Crystal & System & Method & Remark & Result \\
\hline
amorphous In-Ga-Zn oxide (In:Ga:Zn = 10:1:1) & In atom (bonded to 4 O and 1 H; to 6 O without the defect; 1.94 Å from the defect) at an O vacancy holding one H (charge +1; as H on metal; the missing O was bonded to 3 In; nearest metals In at 2.0 Å, In at 2.3 Å, In at 2.4 Å, In at 3.1 Å and In at 3.6 Å) & HSE06 on r2SCAN geometries & such values missed their lab check, which had only other elements; a learned potential made the glass & quadrupole coupling C_Q of ¹¹⁵In -232 MHz \\
amorphous oxide of In and Ga in the atomic ratio 1:2 & In atom (with a share of the trapped electrons; neighbours O at 2.08, 2.15, 2.16, 2.23 and 2.30 Å; nearest metal In at 2.72 Å; 5.31 Å from the defect) at interstitial H (charge -1; as a hydroxyl; nearest metals Ga at 2.4 Å, In at 2.5 Å, In at 2.8 Å, Ga at 2.9 Å and Ga at 3.0 Å) & HSE06 on r2SCAN geometries & such values missed their lab check, which had only other elements; a learned potential made the glass; it may ionize in a larger cell; metals trap two of the electrons, and in HSE06 such forms are almost never as stable as charge +1 & quadrupole coupling C_Q of ¹¹⁵In 225 MHz; field-gradient asymmetry η 0.10 \\
a-InGaZnO (In:Ga:Zn = 4:1:1) & In atom (with a share of the trapped electrons; neighbours O at 2.13, 2.16, 2.18 and 2.23 Å; nearest metal Zn at 3.03 Å; 1.96 Å from the defect) at an O vacancy (charge 0; the missing O was bonded to 3 In and 1 Zn; nearest metals Zn at 1.9 Å, In at 2.0 Å, In at 2.1 Å, In at 2.3 Å and In at 3.7 Å) & HSE06 on r2SCAN geometries & such values missed their lab check, which had only other elements; a learned potential made the glass; it may ionize in a larger cell & quadrupole coupling C_Q of ¹¹⁵In 226 MHz; field-gradient asymmetry η 0.69 \\
a-InGaZnO (In:Ga:Zn = 3:1:2) & In atom (bonded to 6 O at 2.09 to 2.26 Å), defect-free, quenched sample 2 & HSE06 on r2SCAN geometries & such values missed their lab check, which had only other elements; a learned potential made the glass; the sign means little, as η is near 1 & quadrupole coupling C_Q of ¹¹⁵In 129 MHz \\